{"formula": "diamond cubic Si", "sg": "Fd-3m", "case": "interstitial Nb atom (Nb_i), charge +2, spin 3/2, about Td symmetry, nucleus: Si with 4 Si at 2.35 to 2.36 Å, 5.96 Å from the atom with the most spin, mean of 12 alike", "xc": "DD-PBE0 on HSE06 geometries", "remark": "sensitive to the k-mesh", "∫(ρ↑ − ρ↓) dV over the atom's Voronoi cell [electrons]": 0.009}